Calculated properties

Q: What does DD-RSH-CAM give for a gold atom occupying a silicon lattice site in Si2CN4 (space group Aea2, No. 41) (remark: this charge state isn't settled)?
A: The distance from the Au atom to its nearest neighbour, N (charge -3) is 2.04 Å and the displacement of the Au atom from the lattice site (charge -3) is 1.05 Å.

Q: What does HSE06 give for a gold atom occupying an aluminum lattice site in Al7BN8 (space group Cm, No. 8) (alloy with ordered site occupancy, 4b crystallographic site with 4 adjacent nitrogen atoms, 1.90 Å away on average)?
A: The distance from the Au atom to its nearest neighbour, N (charge +2) is 2.07 Å, the displacement of the Au atom from the lattice site (charge +2) is 0.49 Å, the distance from the Au atom to its nearest neighbour, N (charge +1) is 2.05 Å, the displacement of the Au atom from the lattice site (charge +1) is 0.52 Å, the distance from the Au atom to its nearest neighbour, N (charge 0) is 2.05 Å and the displacement of the Au atom from the lattice site (charge 0) is 0.56 Å.